Relaxed structures from a DFT study of Re on Si's site at the 30° Shockley partial in Si (Fd-3m)

They can include metastable forms and reference structures, such as a clean host or a free molecule. Learned potentials proposed many of the starting structures, and made any amorphous part.

The defect in the perfect supercell (ReSi575, charge +1, net moment 1.2 μB), relaxed in r2SCAN:
576
Lattice="20.0042 -18.8602 0 20.0042 18.8602 0 0 0 15.3993" pbc="T T T"
Si 20.005 -16.503 -0.001
Si 22.227 -15.719 0
Si 15.559 -13.361 -0.001
Si 22.227 -13.36 0
Si 17.781 -12.575 0
Si 24.449 -12.576 0.001
Si 11.114 -10.217 -0.001
Si 17.782 -10.217 0
Si 24.449 -10.217 0.001
Si 13.336 -9.432 0
Si 20.004 -9.432 0.001
Si 26.671 -9.433 0.003
Si 13.336 -7.074 -0.001
Si 20.004 -7.073 0
Si 26.664 -7.076 0.006
Si 8.891 -6.288 0
Si 15.558 -6.289 0
Si 22.227 -6.289 0.001
Si 28.887 -6.289 0.009
Si 8.891 -3.93 -0.001
Si 15.559 -3.931 0
Si 22.227 -3.93 0
Si 28.889 -3.933 0.001
Si 4.445 -3.145 -0.001
Si 11.114 -3.145 0
Si 17.781 -3.146 0
Si 24.449 -3.145 0.001
Si 31.107 -3.149 0.016
Si 4.446 -0.787 -0.001
Si 11.114 -0.787 0
Si 17.782 -0.787 0
Si 24.45 -0.786 -0.001
Si 0 -0.001 -0.001
Si 6.668 -0.002 0
Si 13.336 -0.002 0
Si 20.004 -0.002 0
Si 26.672 -0.001 0
Si 6.668 2.356 0
Si 13.336 2.356 0
Si 20.004 2.357 0
Si 26.673 2.357 -0.001
Si 8.89 3.141 0.001
Si 15.559 3.14 0.001
Si 22.227 3.141 0
Si 28.895 3.142 -0.001
Si 35.562 3.141 -0.001
Si 8.891 5.498 0.001
Si 15.559 5.497 0.001
Si 22.227 5.5 -0.001
Si 28.895 5.5 -0.001
Si 11.113 6.284 0.002
Si 17.781 6.284 0
Si 24.449 6.285 0
Si 31.118 6.285 -0.001
Si 11.112 8.64 0.004
Si 17.781 8.643 -0.001
Si 24.45 8.644 -0.001
Si 13.335 9.417 0.006
Si 20.003 9.428 0
Si 26.672 9.429 -0.001
Si 13.348 11.785 0.008
Si 26.673 11.787 -0.001
Si 22.227 12.572 0
Si 22.227 14.93 -0.001
Si 17.782 15.717 -0.001
Si 18.892 -15.719 1.925
Si 18.892 -13.36 1.924
Si 25.561 -13.36 1.925
Si 14.447 -12.575 1.925
Si 21.115 -12.576 1.925
Si 14.447 -10.217 1.924
Si 21.115 -10.217 1.925
Si 27.784 -10.218 1.927
Si 10.002 -9.431 1.924
Si 16.67 -9.432 1.925
Si 23.337 -9.432 1.926
Si 10.003 -7.073 1.924
Si 16.67 -7.074 1.925
Si 23.334 -7.073 1.927
Si 30.003 -7.076 1.928
Si 12.225 -6.288 1.925
Si 18.892 -6.289 1.925
Si 25.555 -6.288 1.93
Si 32.222 -6.288 1.934
Si 5.557 -3.929 1.924
Si 12.225 -3.93 1.924
Si 18.893 -3.93 1.925
Si 25.559 -3.93 1.926
Si 32.23 -3.933 1.929
Si 7.779 -3.145 1.925
Si 14.447 -3.145 1.925
Si 21.115 -3.146 1.925
Si 27.782 -3.144 1.925
Si 34.451 -3.145 1.923
Si 1.112 -0.786 1.924
Si 7.78 -0.787 1.924
Si 14.448 -0.787 1.925
Si 21.116 -0.787 1.925
Si 27.783 -0.786 1.925
Si 34.451 -0.787 1.923
Si 3.334 -0.002 1.925
Si 10.002 -0.002 1.925
Si 16.67 -0.003 1.926
Si 23.338 -0.002 1.925
Si 30.005 -0.002 1.925
Si 36.674 -0.002 1.924
Si 3.334 2.357 1.924
Si 10.002 2.356 1.925
Si 16.67 2.355 1.925
Si 23.339 2.357 1.924
Si 30.006 2.357 1.923
Si 36.674 2.356 1.924
Si 5.556 3.141 1.925
Si 12.225 3.14 1.926
Si 18.892 3.141 1.925
Si 25.561 3.142 1.924
Si 32.229 3.142 1.924
Si 12.225 5.498 1.926
Si 18.893 5.5 1.925
Si 25.561 5.501 1.924
Si 32.229 5.5 1.924
Si 7.779 6.284 1.926
Si 14.448 6.278 1.928
Si 21.115 6.285 1.925
Si 27.784 6.286 1.924
Si 14.448 8.635 1.932
Si 21.115 8.644 1.924
Si 27.784 8.644 1.924
Si 10.001 9.427 1.927
Si 16.668 9.427 1.924
Si 23.338 9.428 1.924
Si 16.67 11.786 1.923
Si 23.339 11.787 1.924
Si 18.893 12.573 1.922
Si 25.561 12.572 1.924
Si 18.893 14.931 1.923
Si 21.116 15.715 1.924
Si 20.004 -16.503 3.849
Si 22.226 -15.719 3.85
Si 15.558 -13.36 3.849
Si 22.227 -13.36 3.85
Si 17.781 -12.576 3.85
Si 11.114 -10.217 3.849
Si 17.781 -10.217 3.85
Si 13.336 -9.432 3.85
Si 13.336 -7.074 3.849
Si 8.891 -6.288 3.85
Si 8.891 -3.93 3.849
Si 15.559 -3.931 3.85
Si 28.895 -3.93 3.849
Si 35.562 -3.93 3.848
Si 4.446 -3.145 3.85
Si 11.114 -3.145 3.85
Si 4.446 -0.786 3.849
Si 11.114 -0.787 3.85
Si 17.782 -0.788 3.85
Si 24.45 -0.786 3.85
Si 31.117 -0.786 3.849
Si 37.786 -0.787 3.848
Si -0.001 -0.002 3.849
Si 6.668 -0.002 3.85
Si 20.004 -0.002 3.85
Si 26.672 -0.001 3.85
Si 33.34 -0.001 3.848
Si 6.668 2.357 3.85
Si 20.004 2.357 3.85
Si 26.672 2.358 3.849
Si 33.34 2.357 3.848
Si 22.227 3.141 3.85
Si 28.895 3.143 3.849
Si 35.562 3.142 3.849
Si 22.227 5.501 3.849
Si 28.895 5.501 3.849
Si 24.449 6.285 3.849
Si 31.117 6.285 3.849
Si 17.78 8.644 3.849
Si 24.45 8.644 3.849
Si 20.003 9.428 3.849
Si 26.672 9.429 3.849
Si 20.004 11.787 3.848
Si 26.673 11.788 3.849
Si 15.556 12.572 3.847
Si 22.227 12.572 3.849
Si 22.228 14.931 3.849
Si 17.781 15.715 3.849
Si 24.449 -12.575 3.85
Si 24.45 -10.216 3.85
Si 20.003 -9.433 3.851
Si 26.672 -9.431 3.851
Si 20.002 -7.074 3.85
Si 26.671 -7.073 3.852
Si 15.558 -6.289 3.85
Si 22.224 -6.289 3.852
Si 28.894 -6.288 3.85
Si 22.226 -3.93 3.85
Si 17.781 -3.146 3.85
Si 24.448 -3.145 3.851
Si 31.117 -3.144 3.85
Si 13.336 -0.003 3.851
Si 13.336 2.355 3.85
Si 8.891 3.142 3.85
Si 15.559 3.139 3.852
Si 8.891 5.5 3.85
Si 15.56 5.497 3.853
Si 11.113 6.284 3.851
Si 17.781 6.285 3.85
Si 11.113 8.642 3.851
Si 13.335 9.426 3.853
Si 13.335 11.784 3.856
Si 18.892 -15.719 5.774
Si 18.893 -13.36 5.774
Si 25.561 -13.36 5.775
Si 14.447 -12.575 5.774
Si 21.115 -12.576 5.775
Si 14.447 -10.217 5.774
Si 21.116 -10.217 5.775
Si 27.784 -10.216 5.776
Si 10.002 -9.431 5.774
Si 16.67 -9.432 5.775
Si 23.338 -9.432 5.776
Si 10.002 -7.073 5.774
Si 16.669 -7.074 5.775
Si 23.337 -7.073 5.776
Si 30.005 -7.073 5.774
Si 12.225 -6.288 5.775
Si 18.892 -6.289 5.776
Si 25.559 -6.288 5.776
Si 32.226 -6.286 5.775
Si 5.558 -3.929 5.774
Si 12.225 -3.93 5.774
Si 18.892 -3.931 5.775
Si 25.561 -3.929 5.775
Si 32.228 -3.929 5.774
Si 7.78 -3.145 5.775
Si 14.448 -3.146 5.775
Si 21.114 -3.145 5.775
Si 27.784 -3.145 5.775
Si 34.451 -3.145 5.773
Si 1.112 -0.786 5.774
Si 7.78 -0.786 5.774
Si 14.448 -0.788 5.775
Si 21.116 -0.786 5.775
Si 27.784 -0.786 5.774
Si 34.451 -0.786 5.773
Si 3.334 -0.002 5.774
Si 10.002 -0.002 5.775
Si 16.67 -0.003 5.775
Si 23.338 -0.002 5.775
Si 30.005 0.001 5.773
Si 36.674 -0.002 5.774
Si 3.334 2.357 5.774
Si 10.003 2.357 5.775
Si 16.671 2.355 5.776
Si 23.338 2.358 5.774
Si 30.006 2.359 5.773
Si 36.674 2.357 5.774
Si 5.557 3.142 5.775
Si 12.225 3.141 5.776
Si 18.893 3.141 5.775
Si 25.56 3.143 5.774
Si 32.228 3.142 5.774
Si 12.225 5.5 5.775
Si 18.893 5.5 5.775
Si 25.561 5.501 5.774
Si 32.229 5.5 5.774
Si 7.78 6.285 5.776
Si 14.447 6.284 5.777
Si 21.115 6.285 5.774
Si 27.783 6.287 5.774
Si 14.448 8.643 5.777
Si 21.115 8.644 5.774
Si 27.784 8.645 5.774
Si 10.002 9.429 5.776
Si 16.669 9.428 5.774
Si 23.338 9.428 5.774
Si 16.67 11.787 5.771
Si 23.34 11.787 5.773
Si 18.893 12.572 5.773
Si 25.562 12.572 5.774
Si 18.893 14.931 5.773
Si 21.115 15.715 5.774
Si 20.004 -16.503 7.699
Si 22.227 -15.719 7.7
Si 15.559 -13.36 7.699
Si 22.227 -13.36 7.699
Si 17.781 -12.575 7.7
Si 24.45 -12.575 7.7
Si 11.113 -10.216 7.699
Si 17.782 -10.217 7.699
Si 24.45 -10.216 7.7
Si 13.336 -9.432 7.7
Si 20.004 -9.432 7.7
Si 26.672 -9.431 7.701
Si 13.336 -7.074 7.699
Si 20.004 -7.073 7.7
Si 26.672 -7.073 7.699
Si 8.891 -6.288 7.7
Si 15.558 -6.289 7.7
Si 22.226 -6.288 7.701
Si 28.895 -6.288 7.699
Si 8.891 -3.93 7.699
Si 15.559 -3.931 7.7
Si 22.227 -3.93 7.7
Si 28.896 -3.929 7.7
Si 35.563 -3.929 7.697
Si 4.446 -3.145 7.699
Si 11.114 -3.145 7.7
Si 17.781 -3.146 7.7
Si 24.449 -3.145 7.7
Si 31.117 -3.143 7.699
Si 4.446 -0.786 7.699
Si 11.114 -0.787 7.699
Si 17.782 -0.788 7.7
Si 24.45 -0.786 7.699
Si 31.117 -0.785 7.697
Si 37.786 -0.786 7.698
Si 0 -0.002 7.699
Si 6.668 -0.001 7.7
Si 13.336 -0.002 7.7
Si 20.004 -0.002 7.7
Si 26.672 0 7.698
Si 33.34 -0.001 7.698
Si 6.669 2.357 7.699
Si 13.336 2.356 7.7
Si 20.004 2.357 7.7
Si 26.672 2.358 7.698
Si 33.34 2.357 7.698
Si 8.891 3.142 7.7
Si 15.559 3.141 7.701
Si 22.227 3.142 7.7
Si 28.894 3.145 7.698
Si 35.563 3.142 7.699
Si 8.891 5.5 7.7
Si 15.559 5.499 7.7
Si 22.227 5.501 7.699
Si 28.895 5.502 7.698
Si 11.114 6.285 7.701
Si 17.781 6.285 7.7
Si 24.449 6.285 7.7
Si 31.117 6.286 7.699
Si 11.114 8.644 7.701
Si 17.781 8.644 7.7
Si 24.45 8.644 7.699
Si 13.335 9.43 7.702
Si 20.004 9.428 7.699
Si 26.672 9.429 7.699
Si 13.339 11.788 7.694
Si 20.007 11.787 7.696
Si 26.673 11.788 7.699
Si 15.56 12.574 7.696
Si 22.229 12.572 7.698
Si 22.228 14.931 7.698
Si 17.782 15.715 7.699
Si 18.893 -15.719 9.624
Si 18.893 -13.36 9.624
Si 25.562 -13.359 9.625
Si 14.447 -12.575 9.624
Si 21.115 -12.575 9.625
Si 14.448 -10.217 9.624
Si 21.116 -10.216 9.625
Si 27.785 -10.216 9.625
Si 10.002 -9.431 9.624
Si 16.67 -9.432 9.625
Si 23.339 -9.432 9.626
Si 10.002 -7.073 9.624
Si 16.67 -7.074 9.625
Si 23.339 -7.073 9.626
Si 30.01 -7.074 9.62
Si 12.225 -6.288 9.625
Si 18.892 -6.289 9.626
Si 25.562 -6.287 9.624
Si 32.227 -6.282 9.616
Si 5.557 -3.929 9.624
Si 12.225 -3.93 9.624
Si 18.893 -3.93 9.625
Si 25.561 -3.928 9.624
Si 32.23 -3.926 9.621
Si 7.779 -3.145 9.625
Si 14.447 -3.145 9.625
Si 21.115 -3.145 9.625
Si 27.783 -3.142 9.624
Si 34.452 -3.144 9.622
Si 1.112 -0.786 9.623
Si 7.78 -0.786 9.624
Si 14.448 -0.787 9.625
Si 21.116 -0.786 9.624
Si 27.784 -0.784 9.623
Si 34.453 -0.786 9.622
Si 3.334 -0.001 9.624
Si 10.002 -0.002 9.625
Si 16.67 -0.003 9.625
Si 23.338 -0.002 9.625
Si 30.004 0.004 9.62
Si 36.675 -0.001 9.623
Si 3.335 2.358 9.624
Si 10.002 2.356 9.624
Si 16.67 2.355 9.625
Si 23.338 2.357 9.624
Si 30.006 2.361 9.622
Si 36.675 2.357 9.623
Si 5.557 3.142 9.625
Si 12.225 3.141 9.625
Si 18.892 3.141 9.625
Si 25.561 3.142 9.624
Si 32.229 3.143 9.623
Si 12.224 5.499 9.625
Si 18.893 5.5 9.624
Si 25.561 5.501 9.624
Si 32.229 5.501 9.623
Si 7.78 6.285 9.626
Si 14.447 6.283 9.627
Si 21.115 6.285 9.624
Si 27.784 6.286 9.624
Si 14.448 8.643 9.625
Si 21.116 8.644 9.624
Si 27.784 8.644 9.624
Si 10.003 9.429 9.626
Si 16.67 9.43 9.625
Si 23.338 9.428 9.624
Si 16.678 11.789 9.616
Si 23.339 11.787 9.623
Si 18.899 12.573 9.621
Si 25.561 12.572 9.624
Si 18.895 14.931 9.623
Si 21.116 15.715 9.623
Si 20.005 -16.502 11.549
Si 22.227 -15.718 11.549
Si 15.559 -13.36 11.549
Si 22.228 -13.359 11.549
Si 17.782 -12.575 11.549
Si 11.114 -10.217 11.549
Si 17.782 -10.217 11.549
Si 13.336 -9.432 11.549
Si 13.336 -7.074 11.549
Si 20.005 -7.073 11.55
Si 8.891 -6.288 11.549
Si 15.558 -6.289 11.55
Si 28.896 -6.276 11.533
Si 8.891 -3.93 11.549
Si 15.559 -3.931 11.549
Si 22.227 -3.929 11.55
Si 28.896 -3.922 11.548
Si 35.565 -3.928 11.545
Si 4.445 -3.145 11.549
Si 11.114 -3.145 11.55
Si 24.45 -3.145 11.55
Si 31.116 -3.136 11.54
Si 4.446 -0.786 11.549
Si 11.114 -0.787 11.549
Si 17.782 -0.787 11.549
Si 24.45 -0.786 11.549
Si 31.118 -0.778 11.543
Si 37.787 -0.786 11.548
Si 0.001 -0.001 11.549
Si 6.668 -0.002 11.55
Si 20.004 -0.002 11.55
Si 26.673 -0.001 11.549
Si 33.342 0.001 11.546
Si 6.668 2.356 11.549
Si 13.336 2.356 11.55
Si 20.004 2.357 11.549
Si 26.673 2.358 11.549
Si 33.341 2.358 11.548
Si 15.559 3.14 11.55
Si 22.227 3.142 11.549
Si 28.895 3.142 11.549
Si 35.563 3.143 11.549
Si 8.89 5.498 11.55
Si 22.227 5.501 11.549
Si 28.895 5.501 11.549
Si 17.781 6.285 11.55
Si 24.449 6.285 11.549
Si 31.118 6.285 11.549
Si 17.781 8.643 11.549
Si 24.45 8.644 11.549
Si 20.004 9.428 11.549
Si 26.672 9.429 11.549
Si 13.341 11.776 11.543
Si 20.006 11.787 11.547
Si 26.673 11.787 11.549
Si 15.57 12.577 11.543
Si 22.228 12.572 11.548
Si 22.227 14.931 11.548
Si 17.782 15.716 11.547
Si 24.45 -12.575 11.55
Si 24.451 -10.215 11.55
Si 20.004 -9.432 11.55
Si 26.675 -9.432 11.552
Si 26.673 -7.073 11.551
Si 22.227 -6.288 11.551
Si 17.781 -3.146 11.55
Si 13.336 -0.002 11.55
Si 8.89 3.141 11.55
Si 15.559 5.498 11.551
Si 11.112 6.284 11.55
Si 11.107 8.64 11.552
Si 13.331 9.411 11.56
Si 18.894 -15.717 13.474
Si 18.894 -13.359 13.474
Si 25.559 -13.363 13.475
Si 14.447 -12.575 13.474
Si 21.116 -12.575 13.475
Si 14.448 -10.217 13.474
Si 21.116 -10.216 13.474
Si 27.778 -10.224 13.478
Si 10.002 -9.431 13.474
Si 16.67 -9.432 13.475
Si 23.339 -9.431 13.475
Si 10.002 -7.073 13.474
Si 16.67 -7.074 13.474
Si 23.34 -7.073 13.475
Si 29.994 -7.074 13.468
Si 12.225 -6.288 13.475
Si 18.892 -6.289 13.475
Si 25.563 -6.288 13.477
Re 32.23 -6.289 13.475
Si 5.557 -3.93 13.473
Si 12.225 -3.93 13.474
Si 18.893 -3.93 13.474
Si 25.562 -3.929 13.474
Si 32.225 -3.919 13.479
Si 7.78 -3.145 13.474
Si 14.447 -3.145 13.475
Si 21.115 -3.145 13.475
Si 27.784 -3.144 13.475
Si 34.461 -3.138 13.469
Si 1.111 -0.787 13.473
Si 7.78 -0.787 13.474
Si 14.448 -0.787 13.474
Si 21.116 -0.786 13.474
Si 27.784 -0.786 13.473
Si 34.456 -0.779 13.47
Si 3.333 -0.003 13.474
Si 10.002 -0.002 13.475
Si 16.67 -0.003 13.475
Si 23.338 -0.002 13.474
Si 30.007 -0.002 13.472
Si 36.679 0.002 13.473
Si 3.333 2.356 13.474
Si 10.002 2.356 13.475
Si 16.67 2.356 13.474
Si 23.338 2.357 13.474
Si 30.007 2.356 13.473
Si 36.676 2.36 13.473
Si 5.556 3.139 13.475
Si 12.225 3.142 13.475
Si 18.892 3.141 13.475
Si 25.561 3.142 13.474
Si 32.229 3.142 13.473
Si 12.225 5.5 13.475
Si 18.893 5.5 13.474
Si 25.561 5.501 13.474
Si 32.229 5.5 13.473
Si 7.777 6.279 13.476
Si 14.448 6.283 13.476
Si 21.115 6.285 13.474
Si 27.784 6.286 13.474
Si 14.45 8.639 13.481
Si 21.116 8.644 13.473
Si 27.784 8.644 13.473
Si 9.999 9.418 13.479
Si 16.669 9.428 13.474
Si 23.338 9.428 13.474
Si 16.674 11.785 13.466
Si 23.339 11.787 13.473
Si 18.894 12.571 13.472
Si 25.561 12.572 13.474
Si 18.892 14.93 13.473
Si 21.114 15.714 13.474
Si 35.564 -3.923 15.396
Si 31.118 -0.787 15.397
Si 37.787 -0.785 15.398
Si 33.341 -0.003 15.397
Si 33.34 2.355 15.397
Si 20.005 11.787 15.397
Si 15.574 12.583 15.388
